Within DFT-r2SCAN, tetragonal AgAlCd₂Te₄ (I4̄2m) is found to have a length of lattice vector a of 6.471 Å and a cell parameter along the c axis of 12.59 Å.

Sc3Ir2CoSn3 (P-62m) was studied in DFT-HSE06, where its near-Fermi-level density of states (DOS, window half-width ≈ 0.4 eV) equals 0.248 states/eV per atom, its spin polarization P close to the Fermi level equals -17.16 % and its largest atomic spin magnetic moment equals 1.211 Bohr magnetons.

A (101̄1) slab of trigonal Br₆Ca₂Pb (P3̄1m) (9.0 Å thin film) was studied in DFT-PBEsol, where its ionisation energy equals 6.85 eV.

A (001) slab of orthorhombic Ca₃GaIn (Cmcm) (5.3 Å thin film) was studied in HLE17, where its near-Fermi-level density of states (DOS, window half-width ≈ 0.2 eV) equals 0.567 states/eV per atom.

Sc substituting for Hf in HfGe2 (P3212) (1 in 9) was studied in BEEF-vdW (remark: doubtful: it includes the strain energy of another functional's geometry), where its substitutional energy equals 0.04 eV.

trigonal Hf₂S₈SnTi (P3m1) was studied in TPSS, where its calculated widest DOS gap near the Fermi level EF equals 0.585 eV and its calculated energy gap between occupied and unoccupied states equals 0.585 eV.

The (001) surface of V3Cu2 (I4/mmm) (20.6 Å film) was studied in BLYP (remark: doubtful: it includes the strain energy of another functional's geometry), where its surface energy γ equals 1.60 J/m².

Within DFT-PBEsol, Si substituting for O in cubic Sc2O3 (Ia-3) (1 in 24) is found to have a substitutional energy of 9.01 eV.